Computed values

orthorhombic PuLa2LiS5 in Cmc2_1, orthorhombic by r2SCAN -> atomic volume 22.9 Å^3/atom
monoclinic PaFeKO5 in C2/c, monoclinic by r2SCAN+U -> atomic volume 16.7 Å^3/atom